DFT results

amorphous In-Ga-Zn oxide (In:Ga:Zn = 1:2:1), In atom (neighbours O at 2.08, 2.12, 2.22, 2.26 and 2.34 Å; nearest metal Ga at 2.98 Å; 3.16 Å from the defect) at an O vacancy holding one H (charge 0; as H on metal; the missing O was bonded to 2 In and 1 Ga; nearest metals Ga at 2.0 Å, In at 2.1 Å, In at 2.2 Å, In at 3.2 Å and Zn at 3.3 Å) by r2SCAN (remark: a learned potential made the glass; it may ionize in a larger cell; this form is never the stable one in HSE06) => s contribution to the local spin moment in the PAW sphere 0.037 electrons, on-site p spin magnetisation within the PAW radius 0.016 electrons, net spin of d character in the atom's projector augmented-wave sphere 0.004 electrons
amorphous InGaZnO4 of low density (4.75 g/cm³), In atom (neighbours O at 2.02, 2.11, 2.16 and 2.30 Å; H at 2.37 Å; nearest metal Zn at 2.80 Å; 2.32 Å from the defect) at an O vacancy holding one H (charge 0; as H on metal; the missing O was bonded to 3 In; nearest metals In at 2.2 Å, In at 2.3 Å, In at 2.4 Å, Zn at 3.2 Å and In at 3.7 Å) by r2SCAN (remark: a learned potential made the glass; it may ionize in a larger cell; this form is never the stable one in HSE06) => s contribution to the local spin moment in the PAW sphere 0.015 electrons, on-site p spin magnetisation within the PAW radius 0.021 electrons, net spin of d character in the atom's projector augmented-wave sphere 0.016 electrons
amorphous Ga-Zn-O with Ga:Zn = 2:1, Ga atom (neighbours O at 1.84, 1.89, 1.91 and 1.94 Å; nearest metal Zn at 2.98 Å; 4.87 Å from the defect) at an O vacancy (charge +1; the missing O was bonded to 2 Ga and 1 Zn; nearest metals Ga at 1.9 Å, Zn at 2.5 Å, Zn at 2.9 Å, Ga at 3.2 Å and Ga at 3.5 Å) by HSE06 on r2SCAN geometries (remark: a learned potential made the glass; this form is never the stable one in HSE06) => s contribution to the local spin moment in the PAW sphere 0.003 electrons, on-site p spin magnetisation within the PAW radius 0.003 electrons, net spin of d character in the atom's projector augmented-wave sphere 0.001 electrons
amorphous phase of In-Ga-Zn-O with 1:3:6 cation stoichiometry, In atom (neighbours O at 2.06, 2.09, 2.10, 2.15 and 2.28 Å; nearest metal Zn at 2.66 Å; 4.02 Å from the defect) at an O vacancy with one H 2.8 Å away (charge 0; as H on metal; the missing O was bonded to 2 In, 1 Ga and 1 Zn; the metals nearest to the vacant site are In at 1.2 Å, Zn at 1.9 Å, Ga at 2.5 Å, In at 3.2 Å and Zn at 3.4 Å) by HSE06 on r2SCAN geometries (remark: a learned potential made the glass; it may ionize in a larger cell; this form is never the stable one in HSE06) => s contribution to the local spin moment in the PAW sphere 0.005 electrons, on-site p spin magnetisation within the PAW radius 0.001 electrons, net spin of d character in the atom's projector augmented-wave sphere 0.001 electrons